DFT results

Ga3PtCa4 [Pmm2] by PBEsol + spin-orbit coupling -> plasma energy (a) 4.3 eV, plasma energy (b) 3.4 eV, plasma energy (c) 1.9 eV